1. gold, (001)-oriented film, approx. thickness 10 Å, Fe instead of the outermost Au: LDA DOS near E$_F$ (about ±0.2 eV) 1.276 states/eV per atom, spin polarisation of the electronic states near the Fermi level -76.40 %, maximum atom-resolved spin moment 3.114 μ_B
2. Cu$_2$TlSe$_2$ in I4/mmm, (101)-oriented surface, 3.7-Å-thick slab: GGA-PBEsol (remark: doubtful) DOS near E$_F$ (about ±0.2 eV) 0.246 states/eV per atom
3. PdNi$_5$, (100)-oriented film, ~8 Å thick ({110} of the parent cubic lattice): GGA-PBE DOS near E$_F$ (about ±0.2 eV) 1.670 states/eV per atom, spin polarisation of the electronic states near the Fermi level -83.02 %, maximum atom-resolved spin moment 0.807 μ_B
4. Ge$_2$Al$_2$S$_5$ in P$\bar{3}$m1, 2D slab, 2-layer: LDA (remark: doubtful) DOS near E$_F$ (about ±0.2 eV) 0.036 states/eV per atom
5. caesium, (110)-oriented film, approx. thickness 8 Å, Cd instead of the outermost Cs: PBE+SOC DOS near E$_F$ (about ±0.2 eV) 0.715 states/eV per atom
6. MnP-type WP in Pnma, (100) surface, 8.6 Å film: GGA-PBEsol DOS near E$_F$ (about ±0.2 eV) 0.561 states/eV per atom
7. Hf$_2$V$_2$CN$_3$ in C2/m, (010)-oriented surface, 4.6-Å-thick slab: GGA-PBEsol DOS near E$_F$ (about ±0.2 eV) 0.693 states/eV per atom
8. LiBe$_2$PbGe in P4/nmm, (100)-oriented surface, 5.9-Å-thick slab: GGA-PBE (remark: doubtful) DOS near E$_F$ (about ±0.2 eV) 0.322 states/eV per atom